hydroxylated monoclinic ZrO2(-111) surface (4.5 bridging OH/nm²), surface O atom (bonded to 3 Zr, and to Zr of the adsorbate; 0.9 Å below the adsorbate-free surface's top heavy atom) beside the adsorbed product of the step O-H* + Zr(NMe2)4 → O-Zr(NMe2)3* + HNMe2, adsorbate coverage of 0.75 per nm²; r2SCAN+rVV10 (remark: the product may have lower forms); shortest O–Zr bond: 2.20 Å; length of the longest oxygen–zirconium bond: 2.34 Å; surface–adsorbate O–Zr bond length: 2.20 Å